First-principles data

According to r²SCAN with hybrid band edges, Y₀.₉Zr₀.₁O₀.₉₄N₀.₄ in contact with 4H-SiC (remark: a learned potential made the glass) has a VBO (barrier for holes) of 0.678 eV. According to r²SCAN with HSE06 band edges, Os/Al₂O₃ (remark: a learned potential made the glass; doubtful) has a p-type Schottky barrier of 3.87 eV. According to r²SCAN with hybrid band edges, Al₂Sn₂O₇ in contact with GaN (remark: a learned potential made the glass) has a VBO (barrier for holes) of 1.28 eV. According to r²SCAN with HSE06 band edges, Al₃Pt/Al₂O₃ (remark: a learned potential made the glass; doubtful) has a p-type Schottky barrier of 4.68 eV. At the r²SCAN with HSE06 band edges level, IrRe/HfO₂ (remark: a learned potential made the glass; doubtful) shows a p-type Schottky barrier of 3.33 eV. According to r²SCAN with hybrid band edges, Al₀.₆Y₀.₄O₀.₉₁N₀.₃₉ in contact with 4H-SiC (remark: a learned potential made the glass) has a VBO (barrier for holes) of 1.08 eV. At the r²SCAN with HSE06 band edges level, LaPt/Al₂O₃ (remark: a learned potential made the glass; doubtful) shows a p-type Schottky barrier of 4.94 eV. At the r²SCAN with HSE06 band edges level, CoLa/SiO₂ (remark: a learned potential made the glass; doubtful) shows a p-type Schottky barrier of 6.33 eV. According to r²SCAN with hybrid band edges, amorphous La0.6P0.4O1.9 on GaN (remark: a learned potential made the glass) has a VBO (barrier for holes) of 0.578 eV. At the r²SCAN with HSE06 band edges level, CaRu on amorphous Al2O3 (remark: a learned potential made the glass; doubtful) shows a p-type Schottky barrier of 5.08 eV. According to r²SCAN with HSE06 band edges, Al3Ca on amorphous Al2O3 (remark: a learned potential made the glass; doubtful) has a p-type Schottky barrier of 4.97 eV. At the r²SCAN with hybrid band edges level, La₀.₆Si₀.₄O₁.₀₃N₀.₄₄ in contact with 4H-SiC (remark: a learned potential made the glass) shows a VBO (barrier for holes) of 0.498 eV. At the r²SCAN with hybrid band edges level, Ga₀.₆Zr₀.₄O₁.₂₄N₀.₃₁ in contact with 4H-SiC (remark: a learned potential made the glass) shows a VBO (barrier for holes) of 1.55 eV. At the r²SCAN with HSE06 band edges level, Pt₃Pd/SiO₂ (remark: a learned potential made the glass; doubtful) shows a p-type Schottky barrier of 4.20 eV. According to r²SCAN with HSE06 band edges, Pt₃Hf/ZrO₂ (remark: a learned potential made the glass; doubtful) has a p-type Schottky barrier of 3.27 eV. At the r²SCAN+rVV10 with HSE06 band edges level, monolayer Bi2Te3 on MoSi2(110) (remark: this method failed a lab check: a barrier's change between two contacts, against spectra) shows a p-type Schottky barrier of 1.35 eV.